Calculated properties

Task: estimate the MACE-MPA-0+D3(BJ) (machine-learned potential) result for Hf$_{2}$SiGeO$_{8}$ (No. 115).
Answer: ΔH$_{mix}$ relative to HfSiO$_{4}$ (F$\bar{4}$3m) and HfGeO$_{4}$ (F$\bar{4}$3m) 2.014 meV per atom

Q: What does vdW-DF-C09 give for Ge$_{Si}$ in hexagonal VSi$_{2}$ (5.56% Ge)?
A: The density of states within about 0.4 eV of the Fermi energy is 0.459 states/eV per atom.

Task: estimate the PBEsol result for a neutral Si-on-Mg antisite in MgSiO3 (R3c) (40-atom cell, from the pure elements).
Answer: formation energy E$_{f}$ 5.5 eV

Task: estimate the HSE06@PBE result for wolframite InTaO$_{4}$.
Answer: calculated bandgap energy 5.4 eV